According to HISS, the (100) surface of Pb5Se4Te (I4/mmm) (8.7 Å film) has a theoretical lowest direct band-gap energy E<sub>dir</sub> of 1.613 eV.
According to TM, a Mn-on-Ta substitution in CoRuTaTi (Pmmm) (1 in 8) (remark: doubtful: it includes the strain energy of another functional's geometry) has a substitution energy of 0.1 eV.